Computed values

Crystal	Symmetry	Theory	Result
Hf2PdNi3Al2	P-4m2, No. 115	TM	N(E) within ~0.4 eV of E_F 0.635 states/eV per atom
ScIBr	P21/m, No. 11	r2SCAN+D3(BJ)	atomic volume 29.9 Å³ per atom